Cl substituting for Si at the Σ9 (221)[11̄0] symmetric tilt grain boundary in fluorite CoSi₂ (solute on the Si site 2.7 Å away from the interface plane, boundary area of 1.27 nm² per solute atom) was studied in r2SCAN (remark: not checked against measurements), where its energy change on moving the solute from a substitutional site in bulk CoSi₂ to the segregation site equals 0.02 eV.
Cl substituting for Co at the coincidence interface of Si-terminated CoSi2(111) with Ta-terminated WC-type TaN(0001) (substituting on the most compressed Co site, one solute atom per 0.86 nm², matched at 7:12 surface cells, rotated by 10.9°, TaN strained by -2.2% and -2.2%) was studied in r2SCAN (remark: not checked against measurements; an idealized interface, with no sites tried inside the TaN), where its energy change on moving the solute from a substitutional site in bulk CoSi₂ to the segregation site equals 0.75 eV.